amorphous SiO2 with 4.1 OH per nm², tricarbonyl(trimethylenemethane)ruthenium adsorbed on a full inhibitor layer of benzotriazole (bound by benzotriazole + OH* → C6H4N3* + H2O; 2.1 per nm²), less one molecule per cell,, 1.45 nm² cell / r2SCAN+rVV10 (remark: not checked against measurements; one patch of a glass that a learned potential made; the reference layer relaxed to a lower form; the slab has a lower form) / molecular adsorption energy (negative if bound): -0.73 eV
bare Ru(0001), tetrakis(dimethylamido)hafnium adsorbed, 1.01 nm² cell / optB88-vdW//r2SCAN+rVV10 (remark: not checked against measurements; crowded by its periodic images) / molecular adsorption energy (negative if bound): -3.21 eV
bare (110) face of tungsten, SiH2I2 adsorbed on a full inhibitor layer of (dimethylamino)trimethylsilane (bound by SiMe3(NMe2) → SiC5H14N* + ½ H2; 2.0 per nm²), slab cell with a surface area of 1.48 nm² / optB88-vdW//r2SCAN+rVV10 (remark: not checked against measurements) / molecular adsorption energy (negative if bound): -0.56 eV
amorphous Si3N4 with 4.3 NH2 and 4.3 NH per nm², Ge2H6 adsorbed, 1.16 nm² cell / rev-vdW-DF2//r2SCAN+rVV10 (remark: not checked against measurements; one patch of a glass that a learned potential made; the slab has a lower form) / molecular adsorption energy (negative if bound): -0.42 eV
amorphous Al2O3 with 7.2×10¹⁴ OH/cm², Mo(CO)6 adsorbed on a full inhibitor layer of trichloro(propyl)silane (bound by Si(nPr)Cl3 + H* → SiC3H7Cl2* + HCl; 2.7 per nm²), slab cell with a surface area of 1.11 nm² / r2SCAN+rVV10 (remark: not checked against measurements; one patch of a glass that a learned potential made; the slab has a lower form) / molecular adsorption energy (negative if bound): -0.72 eV
bare (100) face of TiN, RuO4 adsorbed on a full inhibitor layer of CF3COOH (bound by CF3COOH → C2O2F3* + ½ H2; 5.6 per nm²), less one molecule per cell,, slab cell with a surface area of 1.78 nm² / optB88-vdW//r2SCAN+rVV10 (remark: not checked against measurements) / molecular adsorption energy (negative if bound): -3.78 eV
amorphous HfO2 with 6.7×10¹⁴ OH/cm², (cyclopentadienyl)tris(dimethylamido)hafnium adsorbed on a full inhibitor layer of iodoethane (bound by EtI → C2H5* + I*; 1.7 per nm²), slab cell with a surface area of 1.19 nm² / r2SCAN+rVV10 (remark: not checked against measurements; one patch of a glass that a learned potential made) / molecular adsorption energy (negative if bound): -1.05 eV